Computed values

We ran r2SCAN+rVV10 on perovskite-type SrTiO3 with 2 Na on the Sr sublattice and 1 vacancy on the O sublattice per 8 formula units (lowest arrangement found, stress-free, space group P1, pseudocubic axes a ≤ b ≤ c) (remark: not checked against measurements; the cell is polar, so this may be a frozen ferroelectric's response; its symmetry isn't settled; omits the quantum motion that keeps real SrTiO3 non-polar; includes local shifts around the defects) and found that its ionic polarization P_ion (nominal charges) is 9.9 μC/cm2.
When the ligand transfer F* + BCl3 → Cl* + BFCl2, which hands Cl to a top Ga atom (originally bonded to 5 F) on fivefold-coordinated site on GaF3(01-12) (2.01 nm² cell) is calculated with rev-vdW-DF2//r2SCAN+rVV10 (remark: not checked against measurements), the energy of the most strongly bound state found relative to the separated reactants is -1.72 eV.
When the vacancy–La complex (V_O–La_Hf) in hafnium silicate [I4_1/amd] (charge +2, spin 1/2, about C1 symmetry, nucleus: Hf with 8 O at 2.04 to 2.29 Å, 2.1 Å from the atom with the most spin) is calculated with HSE06 (remark: the defect's images may have set the spin's place), the spin density integrated over the atom's Voronoi cell is -0.013 electrons, the s-projected spin magnetization within the atom's PAW sphere is -0.001 electrons, the p-projected spin magnetization within the atom's PAW sphere is -0.001 electrons and the integrated d spin density inside the atomic PAW sphere is -0.012 electrons.
We ran HISS on C on Si's site near the interface of nitrided SiO2 on the polar faces of 4H-SiC (3.2 Å into the 4H-SiC from interface 1, the Si face, (0001), of 4H-SiC against nitrided SiO2, at a site bonded to 4 C, Fermi level at the VBM of 4H-SiC, against graphite and Si) (remark: one site in one model; not checked against measurements) and found that its formation energy of the defect with charge q = +1 is 3.89 eV, its formation energy of the defect with charge q = 0 is 4.74 eV and its formation energy of the defect with charge q = -1 is 7.77 eV.
We ran HSE06 on r2SCAN+rVV10 geometries on SrTiO3 (perovskite, 8 f.u. cell, 4 Ba in place of Sr, 4 Zr in place of Ti) (one quasi-random cell, stress-free) (remark: not checked against measurements) and found that its energy with respect to 0.5 SrTiO3 + 0.5 BaZrO3 in their perovskite phases is 162.4 meV per formula unit.
When a vanadium atom occupying a Si lattice site next to antisite Si on the C sublattice in 4H-silicon carbide [P6_3mc] (4H polytype, charge 0, spin 1/2, on the quasi-cubic site of C and the quasi-cubic site of Si, about C1 symmetry, nucleus: C with 3 Si at 1.86 to 1.90 Å and 1 V at 1.90 Å, 1.9 Å from the atom with the most spin) is calculated with r2SCAN on HSE06 geometries, the spin density integrated over the atom's Voronoi cell is -0.037 electrons.
We ran LDA on tetragonal (P42/nmc) ZrO2 with N on 1.56% of the anion sites and Cl on 1.56% of the anion sites (stress-free, Zr32O62NCl cell) (remark: not checked against measurements) and found that its minimum pseudocubic lattice parameter is 5.059 Å, its intermediate pseudocubic lattice parameter is 5.064 Å and its pseudocubic long-axis length is 5.154 Å.
When a substitutional Au atom in cubic diamond (carbon) (net spin 2 μB at charge +1 and 3 μB at charge 0) is calculated with r2SCAN (remark: the spin is unsure), the generalised configuration coordinate offset ΔQ between the +1 and 0 charge states is 1.04 amu^½ Å and the max. atomic displacement, +1/0 is 0.08 Å.
We ran HSE06 on the Y–Y complex (Y_Al–Y_Al) in alpha-alumina [R-3c] (charge +1, spin 1/2, about C1 symmetry, nucleus: Al with 6 O at 1.80 to 2.01 Å, 1.97 Å from the atom with the most spin) (remark: the isotropic part lacks core polarization) and found that its smallest-magnitude principal value of the ²⁷Al hyperfine tensor is -15.2 MHz, its aluminum-27 A-tensor principal value ranked second by magnitude is -16.1 MHz and its principal ²⁷Al hyperfine coupling of largest magnitude is -17.2 MHz.
We ran r2SCAN on S solute at the CSL-matched Cu(111)‖W(110) interface (substituting on the most open Cu site, one solute atom per 1.11 nm², matched at 10:8 surface cells, rotated by 5.3°, W strained by -0.3% and -2.3%) (remark: not checked against measurements; an idealized interface, with no sites tried inside the W) and found that its ΔE_seg (bulk Cu substitutional reference, negative = exothermic segregation) is -0.51 eV.
When a near-interface V_O–H complex for Hf0.5Zr0.5O2/SiO2 on Si(001) (0.1 Å into the amorphous Hf0.5Zr0.5O2 from interface 2, the first interface of SiO2 with Hf0.5Zr0.5O2) is calculated with r2SCAN (remark: one site in one model; the defect moves or rebonds away from this site; includes a wider rearrangement of the stack; a lower structure may be missing; not checked against measurements), the hydrogen binding energy relative to the interstitial 4.8 Å inside amorphous Hf0.5Zr0.5O2, with the Fermi level at the middle of the Si band gap (positive if bound) is -0.29 eV.
We ran r2SCAN on Ag on Zn's site next to interstitial H in zinc-blende ZnS [F-43m] (charge 0, C3v symmetry) and found that its defect bond length d_H-S from a single-k-point calculation in the 64-site supercell is 1.369 Å and its total magnetic moment (spin contribution) is 0 μ_B.